Simulation summary

fluorite-type PtIn2(110)/rhombohedral LaAlO3(10-14)
functional: r²SCAN+rVV10 with HSE06 band edges
remark: this method failed a lab check: a barrier's change between two metals on one substrate
n-type Schottky barrier: 1.42 eV
p-type Schottky barrier: 3.82 eV

YxBi1−xInO3 (x = 0.5)/PbTiO3 heterojunction, (001) orientation, at the in-plane lattice constant of PbTiO3
functional: a dielectric-dependent hybrid+SOC
valence band step from PbTiO3 to Y0.5Bi0.5InO3: -0.137 eV
theoretical energy gap of Y0.5Bi0.5InO3: 4.193 eV
theoretical energy gap of PbTiO3: 2.467 eV

rhombohedral Bi2Te3(0001) with a hexagonal V2AlC(0001) overlayer
functional: r²SCAN+rVV10
remark: this method failed a lab check: work of separation
work of separation per unit area: 2.50 J/m^2

amorphous Si0.6Hf0.4O2 on GaN
functional: r²SCAN with hybrid band edges
remark: a learned potential made the glass
hole tunneling barrier: 1.624 eV

Ni(001)/KCl(001) (rock salt structure) interface
functional: r²SCAN+rVV10
film–substrate separation: 2.52 angstrom

Ag(001) on Al-ended Ta2AlC(0001) (211 MAX structure)
functional: r²SCAN+rVV10
interface separation energy: 2.59 J/m^2
min(W_sep, 2γ_metal): 2.59 J/m^2
Young–Dupré contact angle: 0 °
film–substrate separation: 2.06 angstrom

amorphous Al0.8Si0.2O0.97N0.42/4H-SiC stack
functional: dielectric-dependent PBE0
remark: a learned potential made the glass
theoretical dielectric film band gap (Eg): 5.904 eV

In0.0625Al0.9375N/In0.3125Al0.6875N on GaN(0001)
functional: HSE06+SOC
conduction band step from In0.0625Al0.9375N to In0.3125Al0.6875N: -1.234 eV
theoretical energy gap of In0.0625Al0.9375N: 4.718 eV
theoretical energy gap of In0.3125Al0.6875N: 2.908 eV

monoclinic Lu2WO6(101) with a tetragonal Ti3Ge(110) overlayer
functional: r²SCAN+rVV10
minimum distance across the interface d_min: 1.91 angstrom
interface dipole Δ: -0.70 eV

TaRu on top of 4H-SiC(000-1)
functional: DFT (r2SCAN)
interface energy: 1.25 J/m^2

Zr2Cu on 3C-SiC(001)
functional: r²SCAN with HSE06 band edges
remark: this method failed its lab check
n-type Schottky barrier: 0.13 eV
p-type Schottky barrier: 2.09 eV

InxGa1−xP (x = 0.3125)/GaAs heterojunction, (001) orientation, at the in-plane lattice constant of Al0.3125Ga0.6875As
functional: HSE06+SOC
conduction band step from In0.3125Ga0.6875P to GaAs: -0.266 eV
valence band step from GaAs to In0.3125Ga0.6875P: -0.390 eV
theoretical energy gap of In0.3125Ga0.6875P: 1.948 eV
theoretical energy gap of GaAs: 1.293 eV